Computed values

| Crystal | Case | Theory | Remark | Result |
|---|---|---|---|---|
| OH-terminated a-WO<sub>3</sub> (4.1 OH/nm²) as a model for tungsten native oxide | reaction C5H13O3Si* + H2 → C5H14O3Si + H* at a full inhibitor layer of trimethoxy(propyl)silane (bound by Si(nPr)(OMe)3 + H* → SiC5H13O2* + CH4O; 2.0 per nm²), 1.46 nm² cell | r2SCAN+rVV10 | one patch of a glass that a learned potential made; the reference surface relaxed to a lower form | H-O distance at the transition state (a bond that the reaction forms) 1.22 Å; H-W distance at the transition state (a bond that the reaction forms) 1.86 Å; H-H distance at the transition state (a bond that the reaction breaks) 0.98 Å; O-W distance at the transition state (a bond that the reaction breaks) 2.20 Å; lower bound on the transition state's imaginary frequency 877 cm-1; zero-point correction to the transition-state energy (relative to the separated reactants) 0.12 eV |
| hydroxylated monoclinic HfO<sub>2</sub>(-111) surface with 2.3 terminal and 2.3 bridging OH groups per nm² | reaction C3H9OSi* + H* → C3H10OSi at a full inhibitor layer of (dimethylamino)trimethylsilane (bound by SiMe3(NMe2) + H* → SiC3H9* + C2H7N; 3.1 per nm²), 1.31 nm² cell | r2SCAN+rVV10 | - | H-O distance at the transition state (a bond that the reaction forms) 1.20 Å; O-H distance at the transition state (a bond that the reaction breaks) 1.31 Å; O-Hf distance at the transition state (a bond that the reaction breaks) 2.50 Å; lower bound on the transition state's imaginary frequency 1079 cm-1; zero-point correction to the activation barrier -0.14 eV |
| a-SiO<sub>2</sub> with a surface OH coverage of 4.1 per nm² | reaction C4H7O2* + H2O → nPrCOOH + OH* at a full inhibitor layer of butanoic acid (bound by nPrCOOH + OH* → C4H7O2* + H2O; 3.4 per nm²), 1.45 nm² cell | r2SCAN+rVV10 | one patch of a glass that a learned potential made; the slab has a lower form | H-O distance at the transition state (a bond that the reaction forms) 1.00 Å; O-Si distance at the transition state (a bond that the reaction forms) 1.68 Å; O-H distance at the transition state (a bond that the reaction breaks) 1.61 Å; O-Si distance at the transition state (a bond that the reaction breaks) 2.40 Å; lower bound on the transition state's imaginary frequency 107 cm-1; zero-point correction to the transition-state energy (relative to the separated reactants) 0.13 eV |
| β-Si3N4(0001) with 6.0 OH and 6.0 NH per nm², carrying the product of O-H* + Ru(EtCp)(NC4H4) → O-Ru(EtCp)* + pyrrole | reaction Ru(EtCp)* + H2 → RuH(EtCp)* + H* (with that H on an atom that held the fragment), 1.50 nm² cell | r2SCAN+rVV10 | the slab has a lower form | H-O distance at the transition state (a bond that the reaction forms) 1.22 Å; Ru-H distance at the transition state (a bond that the reaction forms) 1.75 Å; H-H distance at the transition state (a bond that the reaction breaks) 1.11 Å; lower bound on the transition state's imaginary frequency 1110 cm-1; zero-point correction to the transition-state energy (relative to the separated reactants) 0.08 eV |
| amorphous Ta2O5 with 4.7 OH per nm², carrying the product of O-H* + Ru(acac)2(CO)2 → O-Ru(acac)(CO)2* + Hacac | reaction Ru(acac)(CO)2* + H2 → RuH(CO)2* + Hacac, 1.27 nm² cell | r2SCAN+rVV10 | one patch of a glass that a learned potential made; the precursor's own reaction is doubtful; the reference surface relaxed to a lower form; the slab has a lower form | H-O distance at the transition state (a bond that the reaction forms) 1.78 Å; Ru-H distance at the transition state (a bond that the reaction forms) 2.27 Å; H-H distance at the transition state (a bond that the reaction breaks) 0.77 Å; Ru-O distance at the transition state (a bond that the reaction breaks, shorter of two) 2.11 Å; Ru-O distance at the transition state (a bond that the reaction breaks, longer of two) 2.81 Å; lower bound on the transition state's imaginary frequency 470 cm-1 |
| native oxide of molybdenum, modeled as amorphous MoO<sub>3</sub> with 4.1 OH per nm² | reaction C2H5O* + H2 → EtOH + H* at a full inhibitor layer of ethanol (bound by EtOH + OH* → C2H5O* + H2O; 3.4 per nm²), 1.46 nm² cell | r2SCAN+rVV10 | one patch of a glass that a learned potential made | H-O distance at the transition state (a bond that the reaction forms) 1.12 Å; H-Mo distance at the transition state (a bond that the reaction forms) 1.94 Å; H-H distance at the transition state (a bond that the reaction breaks) 1.11 Å; O-Mo distance at the transition state (a bond that the reaction breaks, shorter of two) 2.17 Å; O-Mo distance at the transition state (a bond that the reaction breaks, longer of two) 2.64 Å; lower bound on the transition state's imaginary frequency 320 cm-1 |
| dimerized Si(100)-(2×1) surface saturated with one H atom per dimer atom | reaction Si-H* + MoO2(acac)2 → Si-(MoO2(acac)2·H)* (MoO2(acac)2 = bis(acetylacetonato)dioxomolybdenum), 2.36 nm² cell | r2SCAN+rVV10 | - | H-O distance at the transition state (a bond that the reaction forms) 1.14 Å; O-Si distance at the transition state (a bond that the reaction forms) 2.38 Å; Si-H distance at the transition state (a bond that the reaction breaks) 1.87 Å; lower bound on the transition state's imaginary frequency 297 cm-1 |